First-principles data

Compound & System & Theory & Remark & Electronic reaction energy [eV] & Reaction free energy with each gas at 1 bar (200 °C) [eV] & Reaction free energy with each gas at 1 bar (300 °C) [eV] & Reaction free energy with each gas at 1 bar (400 °C) [eV] \\
\hline
reaction Ru(acac)3(g) + 9 H2O(g) → Ru(s) + 15 CO(g) + 39/2 H2(g) & acac: acetylacetonate & r2SCAN+rVV10//rev-vdW-DF2 & this method missed its lab check, putting depositions too far uphill & 27.14 & 6.59 & 3.27 & -0.09 \\
the reaction Rh(CH2CHCH2)3(g) + 6 chd(g) → Rh(s) + 6 C6H6(g) + 3 CH3CHCH2(g) + 9/2 H2(g) & chd: 1,3-cyclohexadiene & optB88-vdW//rev-vdW-DF2 & this method missed its lab check, putting depositions too far uphill & -3.31 & -8.37 & -9.22 & -10.08 \\
conversion of Mo(CO)6(g) + 2 O3(g) into elemental Mo(s) + 6 CO2(g) & - & rev-vdW-DF2 & this method missed its lab check, putting depositions too far uphill & -16.71 & -18.09 & -18.40 & -18.71 \\
reaction Ir(MeCp)(cod)(g) + 75/2 O3(g) → Ir(s) + 14 CO2(g) + 75/2 O2(g) + 19/2 H2O(g) & cod: 1,5-cyclooctadiene & RPBE//rev-vdW-DF2 & this method missed its lab check, putting depositions too far uphill & -132.62 & -147.82 & -151.12 & -154.34 \\
reaction Mo((CH3)3CN)2(N(CH3)2)2(g) + 4 SiH3Cl(g) → MoSi2(s) + 2 CH3C(CH2)CH3(g) + 2 CH3NCH2(g) + 2 SiCl2(g) + 8 H2(g) + N2(g) & - & optB88-vdW//rev-vdW-DF2 & this method missed its lab check, putting depositions too far uphill & 5.32 & -2.07 & -3.39 & -4.72 \\